First-principles data

| formula | symmetry | system | method | remark | E<sub>vac</sub> − E<sub>CBM</sub> [eV] | observed |
|---|---|---|---|---|---|---|
| ordered CrCl<sub>1.5</sub>Br<sub>1.5</sub> | - | freestanding sheet | HSE06 | doubtful | 4.26 | - |
| orthorhombic AlOCl | Pmmn | freestanding sheet, layer count 3 | r²SCAN | - | 1.37 | - |
| rhombohedral ordered InSe<sub>0.5</sub>S<sub>0.5</sub> | R3m | freestanding sheet, layer count 2 | PBE+D3(BJ) | doubtful | 4.48 | - |
| (100)-oriented t-HfO<sub>2</sub> surface | - | film thickness 5.3 Å | PBE0@PBE | - | 1.16 | HfO2 (phase not stated): electron affinity 2.7 eV |